Calculated properties

a learned potential, on slabs that it relaxed and DFT didn't gives gadolinium oxide hydroxide (GdO(OH)) (space group P2_1/m, no. 11) an area-weighted surface energy of the Wulff shape (MLIP-relaxed slabs, no DFT relaxation) of 0.72 J/m^2, a fractional contribution of the dominant facet family to the Wulff surface area, using MLFF-relaxed rather than DFT-relaxed slabs of 34 %, an equilibrium crystal shape (ECS) flatness (slabs relaxed by ML potential, not DFT) of 1.57, an elongation of the Wulff construction from slabs optimized with a machine learning interatomic potential but not with DFT of 1.15 and a Wulff shape sphericity (MLIP-relaxed slabs, no DFT relaxation) of 0.86.
a learned potential, on slabs that it relaxed and DFT didn't gives NNdOZn (space group P6_3mc, no. 186) an area-weighted surface energy of the Wulff shape (MLIP-relaxed slabs, no DFT relaxation) of 1.02 J/m^2, a fractional contribution of the dominant facet family to the Wulff surface area, using MLFF-relaxed rather than DFT-relaxed slabs of 60 %, an equilibrium crystal shape (ECS) flatness (slabs relaxed by ML potential, not DFT) of 1, an elongation of the Wulff construction from slabs optimized with a machine learning interatomic potential but not with DFT of 2.21 and a Wulff shape sphericity (MLIP-relaxed slabs, no DFT relaxation) of 0.87.
a learned potential, on slabs that it relaxed and DFT didn't predicts that monazite neodymium(III) phosphate has an area-weighted surface energy of the Wulff shape (MLIP-relaxed slabs, no DFT relaxation) of 0.95 J/m^2, a fractional contribution of the dominant facet family to the Wulff surface area, using MLFF-relaxed rather than DFT-relaxed slabs of 44 %, an equilibrium crystal shape (ECS) flatness (slabs relaxed by ML potential, not DFT) of 1.03, an elongation of the Wulff construction from slabs optimized with a machine learning interatomic potential but not with DFT of 1.91 and a Wulff shape sphericity (MLIP-relaxed slabs, no DFT relaxation) of 0.88.
a learned potential, on slabs that it relaxed and DFT didn't predicts that CaCd2Sb2 (space group P-3m1, no. 164) (face: (0 0 1)) has an area-weighted surface energy of the Wulff shape (MLIP-relaxed slabs, no DFT relaxation) of 0.49 J/m^2, a fractional contribution of the dominant facet family to the Wulff surface area, using MLFF-relaxed rather than DFT-relaxed slabs of 85 %, an equilibrium crystal shape (ECS) flatness (slabs relaxed by ML potential, not DFT) of 1, an elongation of the Wulff construction from slabs optimized with a machine learning interatomic potential but not with DFT of 1, a Wulff shape sphericity (MLIP-relaxed slabs, no DFT relaxation) of 0.85 and a Wulff area fraction of {001} from slabs relaxed with a machine-learned potential and not with DFT of 14 %.